Calculated properties

| crystal | case | functional | remark | adsorption energy penalty vs. the clean surface (positive = weaker binding) [eV] |
|---|---|---|---|---|
| RhCl3 on the (111) surface of rhodium precovered with 9.9 CO species per nm² | slab cell with a surface area of 1.01 nm² | RPBE//rev-vdW-DF2 | the same calculation in rev-vdW-DF2 missed its lab check on clean surfaces; an adsorbed state may be short-lived; it may split as it lands | 4.64 |
| (CH3)2NNH2 adsorbed on Mo(110) precovered with 10.7 NH per nm² | 1.12 nm² cell | rev-vdW-DF2 | this method missed its lab check on clean surfaces; it binds differently on the clean surface | 1.15 |
| N$_2$H$_4$* on Ru(10$\bar{1}$5) bearing 1.2 pre-adsorbed 1,3-cyclohexadiene (chd) molecules per nm² | 1.69 nm² cell, chd: 1,3-cyclohexadiene | optB88-vdW//rev-vdW-DF2 | the same calculation in rev-vdW-DF2 missed its lab check on clean surfaces; the clean surface's cell may differ in width | 0.40 |